| Crystal | Space group | Theory | Remark | Magnetic moment per atom [Bohr magnetons per atom] |
|---|---|---|---|---|
| Cs2PtTeO3Cl2 | P-1 | r²SCAN+rVV10 | - | 0.0 |
| Zn2ScSbO6 | R3 | r2SCAN meta-GGA | - | 0.0 |
| TiTaN3 | Cmcm | DFT (PBEsol) | - | 0.0 |
| Cd2Bi3Gd3TeO13 | C2/m | r2SCAN meta-GGA | the magnetic order is undecided | 0.0 |
| Y3Pt5Se | P4/nmm | r2SCAN meta-GGA | - | 0.0 |
| Zr6Sc8KCsN16 | P2/m | r2SCAN meta-GGA | - | 0.0 |
| A15 Nb | - | r2SCAN meta-GGA | - | 0.0 |
| Mo2CuZn2Ga intermetallic | C2/m | r2SCAN meta-GGA | - | 0.0 |
| V2O5 (vanadium oxide) | Fdd2 | DFT (PBEsol) | - | 0.0 |
| MgHo2GeO6 | Pmc2_1 | HSE06 hybrid DFT | 4f moments left out | 0.0 |
| Y2Pt5Ga4 | P-3m1 | r2SCAN meta-GGA | - | 0.0 |
| Pt2Ti12C6N5 | R-3m | r2SCAN meta-GGA | - | 0.0 |
| Ag3NbS4 (silver niobium sulfide) | P-43m | r2SCAN meta-GGA | - | 0.0 |
| SmPd5Si (samarium palladium silicide) | P4/mmm | r2SCAN meta-GGA | 4f moments left out | 0.0 |
| Li2Cr2O7 | C2/m | r²SCAN+rVV10 | - | 0.0 |
| Mn14CuS14I | I-4 | HSE06 hybrid DFT | - | 0.0 |